DFT results

## reaction H2* → 2 H* on Ru(0001) precovered with 1.9 dmpd per nm², 1.59 nm² cell, dmpd: 2,4-dimethylpentadienyl
harmonic transition-state theory on rev-vdW-DF2 results
remark: this method missed its lab check on clean surfaces' barriers
log10 of the backward rate constant in s⁻¹ (300 °C, per site at unit coverages): 7.4
log10 of the reaction probability per collision from the gas (300 °C, if the layer doesn't block it): -0.2

## perovskite PbTiO3, (001) film at -1% biaxial strain, space group Cm, pseudocubic axes a ≤ b, single domain at 0 K and fixed strain
DFT (PBEsol) results
remark: the same calculation in r2SCAN+rVV10 missed its lab check; functionals disagree over twofold along one direction; functionals give different space groups; the cell is polar, so this may be a frozen ferroelectric's response
mean static permittivity: 222
static permittivity normal to the film: 173
static permittivity along a: 247
static permittivity along b: 247
static permittivity along c: 171

## monoclinic HfO2 [P21/c, no. 14], vacancy on the O sublattice neighboring Hf-site Si, charge +1, spin 1/2, on the O site with 3 Hf at a mean 2.08 Å, about C1 symmetry, nucleus: O with 1 Si at 1.72 Å and 3 Hf at 2.23 to 2.58 Å, 3.86 Å from the atom with the most spin
PBEsol on HSE06 geometries results
remark: this charge is never the stable one
isotropic ¹⁷O hyperfine coupling a: -21.5 MHz
axial ¹⁷O hyperfine coupling b (A∥ = a + 2b): -3.84 MHz
quadrupole coupling eQVzz/h of ¹⁷O: -3.69 MHz
net spin on the atom (in its Voronoi cell): 0.068 electrons

## alpha-Al2O3 [R-3c], C on O's site, charge -1, 1 unpaired electron, no free-carrier scattering, 1e20 defects/cm³, averaged over directions
r²SCAN + T-matrix and Boltzmann transport results
remark: this method missed its lab check on dopants that give free carriers; the defect's scattering is probably a little low; leaves out scattering by the defect's spin or reorientation
lattice thermal conductivity at 200 K: 68.8 W/(m K)
lattice thermal conductivity at 400 K: 25.6 W/(m K)
lattice thermal conductivity at 600 K: 16.5 W/(m K)

## 180° polarization domain wall on the (010) plane of orthorhombic ZrO2 (space group No. 29, Pca2_1), with the tetragonal pattern reversed and the polar layers in register, which is locally Pbca, strained across the polar axis by 0% along a and +3% along b
r²SCAN+rVV10 results
mean bond length of Zr (inside a domain): 2.175 Å
mean bond length of Zr (at the wall): 2.172 Å
mean bond length of Zr (at the moving wall's transition state): 2.164 Å

## Co at the Σ13 (431)[-111] symmetric tilt grain boundary in fcc Cu, one solute atom per 0.98 nm²
DFT (PBEsol) results
remark: the same calculation in r2SCAN missed its lab check
segregation energy from a substitutional site in bulk Cu (negative if bound) (most stable site): 0.14 eV

## dehydrated a-SiO2 surface carrying free OH groups (1.4 per nm²) alongside strained, exposed Si atoms, C atom (bonded to 3 H, and to Si of the surface) of intact adsorbed AlMe3, surface concentration Γ = 0.69 nm⁻²
r²SCAN ΔSCF on r²SCAN+rVV10 geometries results
remark: its lab check passed, but had no case like this; one small patch, and a learned potential made the glass; the surface is metastable, as it has a lower form; partly dissociated, with a bond stretched by over 18%; at best metastable, as a reacted form is lower
core-level C 1s binding energy (from the vacuum level of the adsorbate-free surface, calibrated to one measured line): 290.51 eV

## antipolar orthorhombic (Pbca) Hf0.5Zr0.5O2 with Nd on 12.5% of the cation sites and compensating vacancies on 3.12% of the O sites, stress-free, one quasi-random Hf14Zr14Nd4O62 cell
DFT-LDA results
remark: not checked against measurements
energy relative to the polar Pca21 phase: -2.7 meV per formula unit

## beta-N4Si3, vacancy on the N sublattice neighboring Si-site Mg, charge 0, spin 1/2, on the N site with 3 Si at a mean 1.73 Å, about Cs symmetry, nucleus: Si with 3 N at 1.69 Å, with the most spin
DD-PBE0 on HSE06 geometries results
remark: this charge is never the stable one; the isotropic part lacks core polarization
isotropic ²⁹Si hyperfine coupling a: -144 MHz
axial ²⁹Si hyperfine coupling b (A∥ = a + 2b): -20.2 MHz

## surface reaction cyclo[CH(SiH2)CHCHCHCH](ads) → Cp(ads) + SiH2(ads) on Si-terminated C49-TiSi2(021) (a < c < b setting)
r²SCAN+rVV10//rev-vdW-DF2 results
remark: not checked against measurements
reaction energy (each species adsorbed separately): 0.05 eV

## anatase TiO2 [I41/amd], P on Ti's site, with the pure elements as reservoirs
HSE06 hybrid DFT results
remark: a hybrid suits this metal reservoir poorly; not checked against measurements
formation energy with Fermi level in mid gap: 3.56 eV
most stable charge with Fermi level in mid gap: 1 e
formation energy with Fermi level at valence band top (charge +1): 1.72 eV

## SiCO glass without hydrogen (carbon content 9 at.%, represented by Si42C10O64), reaction Si-C + H2 → Si-H + H-C of one molecule with one Si-C bond, at one 1.89 Å bond picked as typical, with the attacked Si bonded to 3 O and 1 C, and the leaving C to 4 Si at angles of 107°, 114° and 117° to the bond, in the product
r²SCAN+rVV10 results
remark: the glass is a bond-switching model
Bader charge of the attacked Si: 3.12 e
Bader charge of the leaving C: -2.16 e
Bader charge of the molecule's attacking H: -0.66 e
Bader charge of the transferred H: 0.04 e

## Mg-Si co-doped wurtzite GaN with 16.7% Mg and 16.7% Si on the cation sites, (0001) thin film under +2% biaxial strain, one quasirandom Ga32Mg8Si8N48 supercell
r2SCAN meta-GGA results
remark: not checked against measurements
longitudinal sound speed along c at open circuit: 8.13 km/s

## HCl/bixbyite-Y2O3(111) (clean surface), non-dissociative adsorption, θ = 0.52 nm⁻²
RPA+rSE@PBEsol//r²SCAN+rVV10 results
remark: not checked against measurements; at best metastable, as a reacted form is lower in r2SCAN+rVV10
adsorption energy (negative if bound): -0.44 eV

## AlN(0001), with three F for every four top Al atoms, etch step *AlF2 + HCl(g) → *AlF2-Cl + H (on 1 N) (HCl splitting its H-Cl bond), 1.00 nm^2 surface supercell
RPBE//r²SCAN+rVV10 results
remark: not checked against measurements; a higher saddle may lie on the way; a lower path may exist; the polar slab has an unscreened field; the saddle covers only a later part of the step
activation barrier (from the adsorbed state): 1.42 eV
transition-state energy (relative to the separated reactants): 0.86 eV

## amorphous In-Ga-Zn-O (In:Ga:Zn = 4:1:1), O atom (bonded to 2 In and 2 Zn; 3.41 Å from the defect) at an O vacancy holding one H (charge -1; as H on metal; the missing O was bonded to 1 In and 2 Ga; nearest metals Zn at 1.7 Å, In at 1.8 Å, In at 2.3 Å, In at 2.4 Å and Ga at 3.5 Å)
HSE06 on r²SCAN geometries results
remark: such values missed their lab check; a learned potential made the glass; metals trap two of the electrons, and in HSE06 such forms are almost never as stable as charge +1
quadrupole coupling C_Q of ¹⁷O: 2.78 MHz